According to r²SCAN, tetragonal SrCa7Pd2 (No. 99) has a theoretical density of 2.57 g/cc, a formation energy ΔEcp relative to the most competing phases of 33 meV per atom, a cohesive energy (E_coh) of 2.76 eV per atom and a density of states at the Fermi level of 0.69 per eV per atom.
At the r²SCAN level, hexagonal Zr5Ir3H (No. 193) shows a theoretical density of 11.06 g/cc, a formation energy ΔEcp relative to the most competing phases of 15 meV per atom, a cohesive energy (E_coh) of 6.60 eV per atom and a density of states at the Fermi level of 0.66 per eV per atom.
According to r²SCAN+rVV10, Ba2PdH6 (C2/m) has a theoretical density of 4.75 g/cc, a formation energy ΔEcp relative to the most competing phases of 51 meV per atom and a cohesive energy (E_coh) of 3.08 eV per atom.
At the r²SCAN+rVV10 level, rhombohedral CdI2 (No. 166) shows a theoretical density of 5.65 g/cc, a formation energy ΔEcp relative to the most competing phases of -80 meV per atom and a cohesive energy (E_coh) of 2.12 eV per atom. Experimentally, CdI2 (phase not stated) has a cohesive energy of 1.82 eV per atom (heats of formation). Experimentally, CdI2 (α, hexagonal) has a density of 5.67 g/cm³ (303 K).
According to r²SCAN, cubic AuZnGa (No. 216) has a theoretical density of 10.02 g/cc, a formation energy ΔEcp relative to the most competing phases of -2 meV per atom, a cohesive energy (E_coh) of 2.79 eV per atom and a density of states at the Fermi level of 0.32 per eV per atom.
According to r²SCAN, PrRhAs (I41md) has a theoretical density of 8.21 g/cc, a formation energy ΔEcp relative to the most competing phases of 11 meV per atom and a density of states at the Fermi level of 0.50 per eV per atom.
At the r²SCAN level, Lu3ScPb2Po2 (R3m) shows a theoretical density of 9.85 g/cc, a formation energy ΔEcp relative to the most competing phases of 37 meV per atom, a cohesive energy (E_coh) of 4.19 eV per atom and a density of states at the Fermi level of 0.13 per eV per atom.
At the r²SCAN level, hexagonal LaCuPb (No. 186) shows a theoretical density of 8.91 g/cc, a formation energy ΔEcp relative to the most competing phases of 24 meV per atom, a cohesive energy (E_coh) of 4.08 eV per atom and a density of states at the Fermi level of 0.10 per eV per atom.
According to r²SCAN, monoclinic GeSi2O6 (No. 5) has a theoretical density of 3.19 g/cc, a formation energy ΔEcp relative to the most competing phases of 32 meV per atom and a cohesive energy (E_coh) of 5.95 eV per atom.
At the r²SCAN level, Li2BeSi (R-3m) shows a theoretical density of 1.50 g/cc, a formation energy ΔEcp relative to the most competing phases of 47 meV per atom, a cohesive energy (E_coh) of 3.08 eV per atom and a density of states at the Fermi level of 0.10 per eV per atom.
At the r²SCAN level, triclinic Tc4O11F6 (No. 2) shows a theoretical density of 3.94 g/cc, a formation energy ΔEcp relative to the most competing phases of 21 meV per atom and a cohesive energy (E_coh) of 4.59 eV per atom.
According to r²SCAN, hexagonal IrPt2B3 (No. 194) has a theoretical density of 15.73 g/cc, a formation energy ΔEcp relative to the most competing phases of 223 meV per atom, a cohesive energy (E_coh) of 6.18 eV per atom and a density of states at the Fermi level of 0.29 per eV per atom.
At the PBEsol level, tetragonal Ti2W4Tc (No. 139) shows a theoretical density of 14.42 g/cc and a density of states at the Fermi level of 0.54 per eV per atom.
At the r²SCAN level, triclinic CdZn(SCN)4 (No. 2) shows a theoretical density of 2.49 g/cc, a formation energy ΔEcp relative to the most competing phases of 325 meV per atom and a cohesive energy (E_coh) of 4.51 eV per atom.
At the r²SCAN level, Tl2PbSb (P4/nmm) shows a theoretical density of 9.83 g/cc and a density of states at the Fermi level of 0.426 per eV per atom.
At the r²SCAN level, tetragonal ScCoGeH (No. 129) shows a theoretical density of 6.09 g/cc, a cohesive energy (E_coh) of 4.32 eV per atom and a density of states at the Fermi level of 0.38 per eV per atom.
According to r²SCAN, rhombohedral Ca2Ga2Te (No. 166) has a theoretical density of 4.34 g/cc, a formation energy ΔEcp relative to the most competing phases of 60 meV per atom, a cohesive energy (E_coh) of 3.49 eV per atom and a density of states at the Fermi level of 0.21 per eV per atom.
According to r²SCAN, tetragonal ScHf2Si2 (No. 127) has a theoretical density of 8.36 g/cc, a formation energy ΔEcp relative to the most competing phases of 54 meV per atom, a cohesive energy (E_coh) of 6.00 eV per atom and a density of states at the Fermi level of 0.64 per eV per atom.
At the rev-vdW-DF2 level, BiIrTe (P213) shows a theoretical density of 12.32 g/cc and a formation energy ΔEcp relative to the most competing phases of -66 meV per atom. Experiment gives BiIrTe (pyrite type, Pa-3) a density of 12.79 g/cm³ (298 K, X-ray density).
According to r²SCAN+rVV10, orthorhombic YTeCl (No. 59) has a theoretical density of 4.24 g/cc, a formation energy ΔEcp relative to the most competing phases of 40 meV per atom and a cohesive energy (E_coh) of 4.81 eV per atom.
According to r²SCAN, triclinic CaBiHg2F7 (No. 1) has a theoretical density of 6.76 g/cc, a formation energy ΔEcp relative to the most competing phases of 66 meV per atom and a cohesive energy (E_coh) of 3.58 eV per atom.
At the r²SCAN+rVV10 level, NaPF6 (P6322) shows a theoretical density of 2.32 g/cc, a formation energy ΔEcp relative to the most competing phases of 30 meV per atom and a cohesive energy (E_coh) of 4.21 eV per atom. Measurements on NaPF6 (Fm-3m) find a density of 2.369 g/cm³ (298 K).
According to r²SCAN+rVV10, trigonal Be10P2Se7 (No. 156) has a theoretical density of 3.84 g/cc, a formation energy ΔEcp relative to the most competing phases of 17 meV per atom and a cohesive energy (E_coh) of 4.18 eV per atom.
According to r²SCAN+rVV10, NaNbF6 (Fm-3m) has a theoretical density of 2.67 g/cc and a cohesive energy (E_coh) of 5.02 eV per atom.
According to r²SCAN+rVV10, rhombohedral SmAgS2 (No. 166) has a theoretical density of 6.13 g/cc and a formation energy ΔEcp relative to the most competing phases of 45 meV per atom.
At the PBEsol level, monoclinic Ca3Y(BO3)3 (No. 8) shows a theoretical density of 3.32 g/cc.
At the r²SCAN level, trigonal MgB2C2 (No. 164) shows a theoretical density of 3.15 g/cc, a formation energy ΔEcp relative to the most competing phases of 209 meV per atom and a cohesive energy (E_coh) of 5.88 eV per atom.
According to r²SCAN+D4, monoclinic AuOBr (No. 15) has a theoretical density of 7.63 g/cc and a formation energy ΔEcp relative to the most competing phases of 51 meV per atom.
At the r²SCAN level, L12 TaRh3 shows a theoretical density of 14.10 g/cc, a formation energy ΔEcp relative to the most competing phases of -104 meV per atom, a cohesive energy (E_coh) of 6.72 eV per atom and a density of states at the Fermi level of 0.47 per eV per atom.
According to r²SCAN, tetragonal LiBeAs (No. 129) has a theoretical density of 3.49 g/cc, a formation energy ΔEcp relative to the most competing phases of -121 meV per atom and a cohesive energy (E_coh) of 3.33 eV per atom. In experiments on it, the density is 3.41 g/cm³ (ZrSiS type, single crystal).
According to PBEsol, monoclinic Ba3SrSn3Si (No. 8) has a theoretical density of 5.22 g/cc and a density of states at the Fermi level of 0.37 per eV per atom.
According to r²SCAN, orthorhombic CsAc2CuSeS3 (No. 63) has a theoretical density of 5.67 g/cc, a formation energy ΔEcp relative to the most competing phases of 10 meV per atom and a cohesive energy (E_coh) of 4.78 eV per atom.